Formula	Symmetry	Method	Volume per atom [Å^3/atom]
Zr<sub>2</sub>TiAg<sub>2</sub> intermetallic	Cmmm	r2SCAN	20
SrPdCuAl<sub>5</sub> intermetallic	Imm2	r2SCAN	18
HfZrTiIr	Imm2	r2SCAN	18
SnNiThH2	P63/mmc, #194	r2SCAN	14
ordered CsLaTe<sub>1.5</sub>S<sub>0.5</sub>	P3m1	r2SCAN+rVV10	40
Ba<sub>4</sub>AsTe<sub>2</sub>Cl	P2/m	r2SCAN+rVV10	39
ScNb<sub>2</sub>Ru<sub>3</sub> intermetallic	P4/mmm	r2SCAN	16
Sr<sub>4</sub>Rh<sub>2</sub>CuZn intermetallic	P-6m2	r2SCAN+rVV10	31
zirconium cobalt nickel silicide ZrCoNiSi<sub>2</sub>	I-4m2	r2SCAN	14
K3Ag2CeCl9	P-3m1	r2SCAN+rVV10	29
BaCaTc2O8	P-3m1	r2SCAN	19
Sr<sub>2</sub>Ca intermetallic	C2/m	r2SCAN	52
BaMg9Au2	I41/amd	r2SCAN	23
La<sub>3</sub>MnGa<sub>3</sub> intermetallic	C2/m	r2SCAN	26
yttrium gallium selenide Y<sub>2</sub>GaSe	R-3m	r2SCAN	25
BaPd<sub>3</sub>Bi intermetallic	Imma	r2SCAN+rVV10	25